Calculated properties

SnNiO3 (R-3, #148)
functional: DFT-HSE06
magnetic moment: 0.00 μB per atom

AlGaZnAgLiS5 (P21, #4), P_S
functional: r2SCAN, against HSE06's band edges
acceptor level above the VBM: 1.16 eV
deepest defect transition level, from the nearer of the VBM and CBM: 1.16 eV
acceptor-related emission peak energy: 1.95 eV
classical capture barrier height in the configuration coordinate diagram: 3.16 eV

BiCs3S4 (Pnma, #62)
functional: r2SCAN+rVV10
density: 4.17 g/cm^3
formation energy with respect to competing phases: 80 meV per atom
cohesive energy E_c: 3.13 eV per atom

AuCu5Ge5BO18 (P1, #1)
functional: r2SCAN+U
formation energy with respect to competing phases: 75 meV per atom